{"formula": "W(110) (clean surface)", "case": "MoF6 adsorbed on a full inhibitor layer of (dimethylamino)trimethylsilane (bound by SiMe3(NMe2) → SiC5H14N* + ½ H2; 2.0 per nm²), less one molecule per cell,, 1.48 nm² cell", "xc": "transition-state theory on r2SCAN+rVV10", "remark": "not checked against measurements; with estimated vibrations", "log10 of the prefactor of molecular desorption in s⁻¹ (400 °C)": 16.6}